Simulation summary

When an O atom (bonded to 4 Hf at 2.08 to 2.41 Å; 4.6 Å from the defect's centre; 5.2 Å into the amorphous HfO2 from the other interface) at an O vacancy (charge +2; 4.2 Å into the amorphous HfO2 from the interface) in a stack of non-crystalline HfO₂ on top of a single WS₂ monolayer is calculated with PBEsol ΔSCF on HSE06+D3(BJ) geometries (remark: atoms' shifts narrowly missed their lab check; one small model of the interface), the O 1s chemical shift relative to the same atom in the absence of the defect is 0.46 eV, the initial-state contribution to the O 1s core-level shift relative to the same atom without the defect is 0.62 eV and the final-state (screening) contribution to the O 1s binding energy shift relative to the same atom in the defect-free structure is -0.16 eV.

We ran rev-vdW-DF2 on SiHF₂(ads) → SiHF(ads) + F(ads) on CoSi₂(110) with mixed Co/Si termination (remark: this method missed its lab check) and found that its forward activation barrier from the adsorbed reactant is 0.65 eV.

When a ZrSSe-GaSe heterobilayer in AbbA BcA stacking with ZrSSe uppermost, its S atoms at the interface, Zr in the middle and Se outermost (stacking written from the bottom layer up, anion sites capitalized, lattice mismatch fully accommodated by strain) is calculated with optB86b-vdW (remark: not checked against measurements), the electrostatic potential jump from the vacuum below to the vacuum above is -93.0 mV, the frequency of the shearing vibration between rigid layers is 15.0 1/cm and the layer-breathing mode (LBM) frequency for rigid layers is 30.9 1/cm.

We ran HSE06 on r2SCAN geometries on an In atom (bonded to 6 O; 3.80 Å from the defect) at interstitial H (charge -1; as H on metal; nearest metals Zn at 1.6 Å, In at 1.9 Å, Zn at 2.1 Å, Zn at 2.6 Å and Zn at 3.2 Å) in amorphous In-Zn oxide (In:Zn = 1:2) (remark: such values missed their lab check, which had only other elements; a learned potential made the glass; usually not the lowest form at this charge) and found that its ¹¹⁵In C_Q is 168 MHz.

When the reaction Mo(CH2CHCH2)Cp(CO)2* → MoCp(CO)2* + CH2CHCH2* on Mo(321) is calculated with rev-vdW-DF2 (remark: this method missed its lab check; DFT didn't follow the whole path), the Ea,app (from the gas-phase reactant) is -5.05 eV.

When CF₄/Ge(100)-(2×1) with OH and H on opposite ends of each dimer and every OH on the same side of the row (intact molecule, surface coverage 0.78 nm^-2) is calculated with r2SCAN+rVV10, the shortest nonbonded F···H distance between adsorbate F and surface H is 2.23 angstrom and the largest C-F bond length change, adsorbed minus free molecule is -0.007 angstrom.

When a metal with a share of the trapped electrons at an O vacancy holding one H (charge -1; with two electrons trapped on metals) in non-crystalline Ga-Zn oxide of metal composition Ga:Zn = 1:5 is calculated with LAK on r2SCAN geometries (remark: such values missed their lab check; a learned potential made the glass; some sites may ionize in a larger cell; most sites are probably less stable than at charge +1), the ⁷¹Ga QCC magnitude (C_Q), avg. of 14 sites where the metal is Ga is 24.2 MHz, the lower end of the range of unsigned ⁷¹Ga quadrupole couplings C_Q at 14 such gallium sites is 12.9 MHz, the ⁷¹Ga QCC magnitude (C_Q), max. of 14 sites where the metal is Ga is 36.4 MHz and the 1σ scatter in the magnitude of C_Q(⁷¹Ga) over 14 sites occupied by Ga is 6.1 MHz.

We ran r2SCAN on interstitial O near the interface of amorphous SiO2 on amorphous InGaZnO4 (5.1 Å into the amorphous InGaZnO4 from interface 1, bonded to 1 O at charge +2, bonded to 1 Ga + 1 In + 1 Zn at charge 0) (remark: one site in one model; includes a wider rearrangement of the stack; the defect moves or rebonds away from this site; not converged with the cell's size; its depth differs with its charge; the same calculation in HSE06 missed its lab check) and found that its effective U for charge state +1 is -0.47 eV.

When the recoil ejection of AlBr from the surface of initially bare Al(110), then modified (added Br: 4.4 per nm²) (kick along the outward normal to the group AlBr as a whole, which has 7 Al-Al bonds to the surface and whose Al lies 2.31 Å below the highest atom, 0.90 nm² cell at 0 K, one trajectory after a recoil of 3.15 eV) is calculated with r2SCAN molecular dynamics, the surface-normal KE of AlBr at 280.33 fs is 0.16 eV and the surface-normal KE of AlBr at 381.62 fs is 0.12 eV.

When an In atom (bonded to 6 O; 3.87 Å from the defect) at an O vacancy with one H 4.1 Å away (charge -1; as H on metal; the missing O was bonded to 2 In and 2 Zn; the metals nearest to the vacant site are Zn at 1.6 Å, In at 1.8 Å, In at 2.5 Å, In at 3.1 Å and Zn at 3.3 Å) in non-crystalline In-Zn oxide of metal composition In:Zn = 1:1 is calculated with r2SCAN (remark: not checked against measurements; a learned potential made the glass; metals trap two of the electrons, and in HSE06 such forms are almost never as stable as charge +1; without the cell's charged background, about 0.2 eV higher per unit of positive charge; with the core hole its sign may differ), the initial-state In 1s core-level shift (CLS) from the mean In binding energy in the defect-free film is 0.06 eV and the initial-state In 1s core-level binding energy shift relative to the same atom in the defect-free structure is 0.00 eV.

When the magnesium-yttrium pair (MgAl–YAl) in α-Al₂O₃ in R-3c, rhombohedral (most stable configuration of each charge state) is calculated with HSEsol (remark: its two charges lie on unlike sites or axes; not checked against measurements), the ε(0/−1) − Ev is 1.10 eV, the pressure coefficient of the (0/-1) transition level relative to the valence band maximum is 8 meV/GPa and the pressure coefficient of EC − ε(0/-1) is 42 meV/GPa.

We ran r2SCAN on the boron-carbon pair (BSi–CSi) in β-Si₃N₄ in P6₃/m, hexagonal (spin state with total moment 1 μB for defect charge -2 and 0 μB for defect charge -3) (remark: the pair isn't bound at some charges; one vibration describes it poorly; from an extrapolated curve; such barriers missed their lab check, and real ones can be far lower) and found that its height of the crossing point above the initial-state minimum in the configuration coordinate diagram, hole capture at q = -3 is 1.28 eV.

We ran r2SCAN on a Zn atom (neighbours O at 1.95, 1.95, 2.01 and 2.08 Å; nearest metal Zn at 3.18 Å; 2.48 Å from the defect) at interstitial H (charge +1; as a hydroxyl; nearest metals Zn at 2.5 Å, Zn at 2.5 Å, Ga at 2.5 Å, In at 2.7 Å and In at 3.2 Å) in amorphous oxide with a metal composition of In:Ga:Zn = 2:1:2 (remark: not checked against measurements; a learned potential made the glass; without the cell's charged background, about 0.2 eV higher per unit of positive charge; with the core hole its sign may differ) and found that its initial-state Zn 1s core-level shift (CLS) from the mean Zn binding energy in the defect-free film is 0.32 eV and its initial-state Zn 1s core-level binding energy shift relative to the same atom in the defect-free structure is 0.52 eV.

When a Ga atom (bonded to 5 O; 3.48 Å from the defect) at an O vacancy holding one H (charge -1; as H on metal; the missing O was bonded to 1 In and 3 Ga; nearest metals Ga at 1.7 Å, Ga at 1.9 Å, Ga at 2.2 Å, In at 2.5 Å and Ga at 3.4 Å) in non-crystalline In-Ga oxide of metal composition In:Ga = 1:2 is calculated with LAK on r2SCAN geometries (remark: such values missed their lab check; a learned potential made the glass; it may ionize in a larger cell; metals trap two of the electrons, and in HSE06 such forms are almost never as stable as charge +1), the C_Q(⁷¹Ga) is 20.0 MHz.

We ran LDA on perovskite BaTiO3 with 1 La for Ba and 1 Li for Ba in 8 formula units (lowest arrangement found, stress-free, space group P4mm, pseudocubic axes a ≤ b ≤ c) (remark: not checked against measurements; includes local shifts around the defects) and found that its mean polar off-centring of titanium along the a axis is 0.000 angstrom, its average polar displacement of Ti along b is 0.000 angstrom and its c component of the average Ti polar displacement is 0.136 angstrom.

When the Ti adatom on Si-terminated C49 TiSi2(021) (top atoms shifted to the lowest form found in the cut's own cell) is calculated with PBEsol (remark: the same calculation in r2SCAN missed its lab check on pure metals' adatoms; a lower path may exist; uses lower magnetic states in which it wasn't relaxed), the diffusion barrier Em perpendicular to [100] is 1.21 eV and the diffusion activation energy Q = E_f + Em across [100], stoichiometric crystal at 300 °C is 2.71 eV.

When the gas-phase TS for protolytic formation of SiHI₂NHC(CH₃)₃ from SiH₂I₂ and (CH₃)₃CNH₂ with release of H₂ (singlet reaction channel) is calculated with ωB97X-D3(BJ), the H–H bond-forming distance is 1.08 angstrom and the forming-bond H-H bond order (Mayer) is 0.43.

We ran RPBE on rescaled rev-vdW-DF2 geometries on subsurface interstitial N under the Cu(111) surface (the most weakly bound atom of an adsorbed layer of 9.9 N atoms/nm² (5 per cell), with the others left on the surface, most stable site up to 2.15 Å deep) (remark: the same calculation in rev-vdW-DF2 missed its lab check on pure metals; the layer reconstructs the surface, and other reconstructions may be lower; metastable, as a structure with a displaced host atom lies over 1 eV lower; reference state: metastable, as a structure with two adatoms bonded lies lower) and found that its ΔE vs. N(ads) is -0.81 eV.

We ran rev-vdW-DF2//r2SCAN+rVV10 on the removal of one surface atom as H2O(g) on HF-dosed m-WO₃(001), initially clean, at an uptake of 2.8 HF nm⁻² (1.08 nm² supercell) (remark: not checked against measurements; an upper bound) and found that its removal energy at the easiest site found, with any ligands taken from the surface is 1.11 eV.

We ran HSE06 on interstitial Ni in BN in F-43m (in the lowest form on its migration path) (remark: not checked against measurements) and found that its minimum principal component of the elastic dipole tensor for q = 0 (positive = expansive) is 22.8 eV, its median of the three elastic dipole tensor eigenvalues for the defect with charge 0 (positive when the crystal tends to expand) is 45.9 eV and its maximum eigenvalue of the elastic dipole tensor Pij for q = 0 (positive = expansive) is 45.9 eV.

When the band of the Si-O stretch of OH bonded to Hf and Si (one mode per cell) at the reacting site before the step O-HfCl3* + tBuOH → O-HfCl2(OtBu)* + HCl (earlier: HfCl4 binds at O-H and loses Cl as HCl) on α-cristobalite SiO₂(101) with a single-silanol density of 4.9 nm⁻² (1.6 nm² surface cell) is calculated with PBEsol, the avg. bond length (stretching bonds) is 1.685 angstrom.

We ran LDA on (Y, V) co-doped monoclinic HfO₂ (P21/c) with 6.25% Y and 6.25% V on the cation sites (fully relaxed Hf₂₈Y₂V₂O₆₄ supercell, one special quasi-random structure) (remark: not checked against measurements) and found that its ΔE relative to the polar Pca2_1 phase is -41.1 meV per formula unit.

We ran r2SCAN+rVV10//rev-vdW-DF2 on the SiH₂I₂* → SiHI₂* + H* step on RhSi(011) with Si termination, MnP prototype, axes b < a < c, and 10.1 F per nm² preadsorbed (supercell area of 1.58 nm²) (remark: the same calculation in rev-vdW-DF2 missed its lab check on clean surfaces' barriers; the surface itself rearranges; the layer rearranges into a lower form than its reference; the layer has a lower arrangement that the search missed; the barrier may be too high, as the path starts above the reactants' lowest state; counts from the reactant's rearranged layer; the top may be too high, as its layer is in a higher form than the reactant's; may include a further rebuilding of the surface) and found that its forward activation barrier from the adsorbed reactant is 2.42 eV.

When one impact of a neutral 25 eV Ne atom on initially bare Si(100), with buckled dimers (p(2×2)), after adding 13.5 F per nm² (incident along the normal, aimed at a point 0.1 Å from the highest Si atom, on a line that passes 1.30 Å from F 0.8 Å above the top and 1.50 Å from F 0.6 Å above the top, slab at 0 K, depths below the host's highest atom, negative above it) is calculated with r2SCAN molecular dynamics (remark: one trajectory, not a mean), the projectile depth at 0.8 fs is -3.30 angstrom, the projectile depth at 5 fs is -2.65 angstrom, the projectile depth at 9.3 fs is -2.00 angstrom, the projectile depth at 14.1 fs is -1.37 angstrom, the projectile depth at 17.6 fs is -1.09 angstrom and the projectile depth at 24.9 fs is -1.21 angstrom.

We ran HSE06 ΔSCF on r2SCAN+rVV10 geometries on a C atom (in CHO2; bonded to H and 2 O) of the adsorbed product of the step OH* + HCOOH → O2CH* + H2O on hydroxylated w-ZnO(0001) with a bridging OH coverage of 5.6 nm⁻² (surface coverage 0.92 nm⁻²) (remark: the slab has an unscreened polarization field; the slab's own field lowers the top's lines by roughly 0.2 eV against the substrate's; the product may have lower forms; less sure, as electrons probably drifted into a level that the hole pulls down) and found that its C 1s core ionization energy (relative to the vacuum level of the surface with no adsorbate, calibrated using one experimental peak) is 292.22 eV.

We ran harmonic transition-state theory on optB88-vdW//rev-vdW-DF2 on AlHI(ads) → AlI(ads) + H(ads) on Al-terminated γ-TiAl(110) (remark: the same calculation in rev-vdW-DF2 missed its lab check on barriers; no saddle, as the path falls straight to the products) and found that its log10 of the rate constant of the forward reaction in s⁻¹ at 200 °C is 10.9, its log10 of the rate constant of the forward reaction in s⁻¹ at 300 °C is 11.2, its log10 of the rate constant of the forward reaction in s⁻¹ at 400 °C is 11.3 and its common logarithm of the rate constant of the back reaction in s⁻¹ per site, at 300 °C and unit coverages is 6.9.

We ran r2SCAN with a full core hole on an O atom (neighbours Ga at 1.96 Å (which has 5 O), Zn at 1.98 Å (4 O), In at 2.07 Å (5 O), In at 2.48 Å (6 O)) in amorphous oxide with a metal composition of In:Ga:Zn = 2:3:1 (quenched structure 2, no defects, broadening of 1 eV, energy axis shifted so the ZnO peak matches experiment) (remark: not checked against measurements; a learned potential made the glass) and found that its O K-edge absorption intensity at the top of peak 1 of 3 (as a cross section) is 0.94 Mb, its σ_peak (O K-edge, 2nd of 3 peaks) is 0.75 Mb and its O K-edge NEXAFS cross section at the 3rd of 3 maxima is 0.46 Mb.

When a bilayer of GaSe-type Ga2SSe (S-Ga-Ga-Se from the bottom) on PtSe2 in AbC CbbC stacking (sites lettered from the bottom, anions in capitals, strained to a common lattice) is calculated with r2SCAN+rVV10 (remark: not checked against measurements), the energy relative to AbC AccA stacking is 75.28 meV per unit cell, the spacing of the atomic planes bounding the van der Waals gap is 3.856 angstrom and the electrostatic potential jump from the vacuum below to the vacuum above is 276.5 mV.

When Ge on Si's site near Si on Ni's site in NiSi₂ in Fm-3m, cubic is calculated with r2SCAN + defect scattering theory (remark: not checked against measurements; the real crystal may never be dilute in its defects), the dρ_0/dc (c → 0) is 16.6 μΩ cm per at.%.

We ran harmonic transition-state theory on r2SCAN+rVV10//rev-vdW-DF2 on the reaction SiHCl3* → SiCl3* + H* on Si-terminated PtSi(011) (axes b < a < c) precovered with 15.8 Si per nm² (1.58 nm² cell) (remark: the same calculation in rev-vdW-DF2 missed its lab check on clean surfaces' barriers; the saddle has no imaginary mode on a rigid slab; the search may have missed a lower arrangement of the layer; may be too fast, as any rise to the separated fragments isn't counted) and found that its log10 of the rate constant of the forward reaction in s⁻¹ at 200 °C is 5.1, its log10 of the rate constant of the forward reaction in s⁻¹ at 300 °C is 6.3, its log10 of the rate constant of the forward reaction in s⁻¹ at 400 °C is 7.0 and its log10 of the reactive sticking probability at 300 °C is -6.2.

When the boron-hydrogen pair (B(Mg)–Hᵢ) in MgO (charge +1, spin 1/2, about Cs symmetry, nucleus: Mg with 6 O at 2.03 to 2.12 Å and 1 B at 2.52 Å, 2.52 Å from the atom with the most spin, mean of 2 alike) is calculated with HSE06 (remark: this charge is never the stable one; the isotropic part lacks core polarization), the ²⁵Mg Fermi contact term a_iso is -1.72 MHz and the anisotropic ²⁵Mg hyperfine coupling constant b (A∥ = a + 2b) is -0.14 MHz.

We ran HSE06 on r2SCAN geometries on an O atom (bonded to 1 Ga and 3 Zn; 3.06 Å from the defect) at an O vacancy (charge +2; the missing O was bonded to 1 Ga and 2 Zn; nearest metals Zn at 1.7 Å, Ga at 2.6 Å, Zn at 3.1 Å, Zn at 3.2 Å and Ga at 3.3 Å) in non-crystalline Ga-Zn oxide of metal composition Ga:Zn = 1:2 (remark: such values missed their lab check; a learned potential made the glass; the sign means little, as η is near 1) and found that its ¹⁷O NMR quadrupolar coupling parameter C_Q is -2.42 MHz.